Task: estimate the r2SCAN result for SrTa2O6 (C2/m).
Answer: gap slope with pressure 1.2 meV/GPa, calculated gap slope with log volume -0.11 eV, calculated least direct gap slope with log volume -0.11 eV and hydrostatic bulk modulus 96.9 GPa

Task: estimate the r2SCAN+rVV10 result for HgC4N2H4Br2 (C2/m).
Answer: gap slope with pressure -99.4 meV/GPa, calculated gap slope with log volume 1.80 eV, calculated least direct gap slope with log volume 1.79 eV and hydrostatic bulk modulus 18.1 GPa